r2SCAN+rVV10 predicts that NbHTeS (R3m, rhombohedral) has a heat of formation of -0.8 eV per atom.
DFT (r2SCAN) gives Y3Ni2Sn4 (C2/m) a heat of formation of -0.6 eV per atom.